crystal, space group, system, method, remark, result
lead bismuth selenide Pb3Bi2Se6, "R-3m, No. 166", -, HSE, -, calculated VBM–CBM gap 0.90 eV
α-MgH2, -, at 3 GPa, r²SCAN, -, elastic stiffness coefficient c33 160.1 GPa; elastic stiffness coefficient c44 44.80 GPa; νH 0.242; longitudinal acoustic velocity (polycrystalline average) 8.760 km s⁻¹; transverse acoustic velocity vT in polycrystalline form 5.109 km s⁻¹; θD from the mean sound velocity 797.7 K
Ti3WIr2, P4/mmm, -, r²SCAN, -, lattice parameter a 3.118 Å; lattice constant c 9.347 Å; crystallographic density Dx 13.01 g/cc; average nearest-neighbor distance 2.676 Å
InGa2BAs4, "R3m, No. 160", -2.4% biaxial strain in the (0001) plane, DFT-LDA, -, DOS near EF (about ±0.2 eV) 0.038 states/eV per atom
Ge2TeSe4S2, "C2, No. 5", -2% uniaxial strain along [010], r²SCAN+rVV10, -, largest Se–ligand distance in the first coordination shell 2.770 Å; mean strain normal to the load axis 0.618 %
Ca6Si2SO, C2/m, -, DFT-LDA, -, transverse acoustic velocity vT in polycrystalline form 3.158 km s⁻¹; θD from the mean sound velocity 370.8 K
NaICl2, "P63/mmc, No. 194", -, r²SCAN+D4, doubtful: it includes the strain energy of another functional's geometry, enthalpy of formation -1.24 eV atom⁻¹
titanium aluminum carbide Ti2AlC, "R-3m, No. 166", -, HSE, -, mean atomic volume 13.8 Å3/atom
LaIn2NC2, "P-3m1, No. 164", -, r²SCAN, without LO-TO splitting, highest optical phonon frequency at Γ 469 cm-1
CuCd2GaTe4, I-42m, -, DFT-LDA, -, enthalpy of formation -0.29 eV atom⁻¹
indium aluminum phosphide In2AlP3, "P-3m1, No. 164", -3% biaxial strain in the (0001) plane, DFT-LDA, -, DOS near EF (about ±0.2 eV) 0.503 states/eV per atom
calcium iridium boride CaIr3B, "Pm-3m, No. 221", -, HSEsol, -, calculated VBM–CBM gap 0.00 eV